At the GGA-PBEsol level, tetragonal V₂CoNiSi₂ (space group P4̄m2, tetragonal) shows a volume of 13 Å³/atom.